Crystal, Case, Method, Remark, Shortest bond from adsorbate O to surface Hf [Å], "Shortest hydrogen bond (O-H···O, from the adsorbate's H to the acceptor) [Å]", Largest change in O-H bond length on adsorption [Å], Largest change in C-O bond length on adsorption [Å]
EtCOOH adsorbed on amorphous HfO2 with 6.7 OH per nm², "adsorbed as the whole molecule, 0.84 per square nanometre", r²SCAN+rVV10, "one small patch, and a learned potential made the glass", 2.34, 1.57, 0.058, -0.047